Computed values

Ga1 Mg1 Sc1 [#62], (001) slab, 12.5 Å film / PBEsol / work function Φ: 3.95 eV
BaAgSi, (11-20) film, about 11 Å thick (on the ordered crystal's own axes), with Au for the outermost Ag / vdW-DF3-opt1 / work function Φ: 3.41 eV
Ba2Ir2BGe2 [C2/m], (010) surface, 10.7 Å film / HSE06 / work function Φ: 3.45 eV
Ag5 In2 Sn2 [#2], (010) slab, 20.3 Å film / HSE06 / work function Φ: 4.04 eV